Simulation summary

Q: What does DD-PBE0 on HSE06 geometries give for the Zn–Be complex (ZnAl–BeAl) in wurtzite AlN (P63mc) (charge -1, spin 1/2, about Cs symmetry, nucleus: Al with 4 N at 1.87 to 1.90 Å, 1.9 Å from the atom with the most spin, mean of 2 alike)?
A: The ²⁷Al quadrupolar coupling constant is 3.58 MHz and the Voronoi spin population of the atom is -0.001 electrons.

Task: estimate the DD-PBE0 on HSE06 geometries result for a Re dopant on an Al site (ReAl) in corundum (Al2O3) (charge +1, spin 3/2, about C3 symmetry, nucleus: Al with 6 O at 1.84 to 1.99 Å, 3.56 Å from the atom with the most spin, mean of 3 alike).
Answer: ²⁷Al quadrupolar coupling constant 2.84 MHz and Voronoi spin population of the atom 0.005 electrons